When the initial uptake of MoCl5 after the inhibitor acetylacetone (enol) (100 Pa; a full layer wherever it stays) on bare Mo(110) vs. methylated amorphous SiO2 standing in for SiOCH, σ(Si-CH3) = 2.8 nm⁻², σ(OH) = 1.4 nm⁻² (precursor pressure of 10 Pa) is calculated with transition-state theory on optB88-vdW//r²SCAN+rVV10 (no better than guessing on published processes) (remark: r2SCAN+rVV10 missed its lab check on sticking probabilities; first steps on ideal surfaces, not a film's selectivity; one patch of a glass that a learned potential made; the limits are for a further step that takes 1 s or no time; the slab may have a lower form; this approach missed its lab check on selectivity; uptake on Mo(110) is rough), the lower limit of log10 of the uptake-rate ratio Mo(110)/SiOCH at 250 °C is -2.3, the lower limit of log10 of the uptake-rate ratio Mo(110)/SiOCH at 400 °C is -4.8, the lower limit of log10 of the uptake-rate ratio Mo(110)/SiOCH at 550 °C is -6.3, the upper bound on log10 of the uptake-rate ratio, Mo(110) to SiOCH, at 250 °C is 2.3, the upper bound on log10 of the uptake-rate ratio, Mo(110) to SiOCH, at 400 °C is 1.2 and the upper bound on log10 of the uptake-rate ratio, Mo(110) to SiOCH, at 550 °C is 1.0.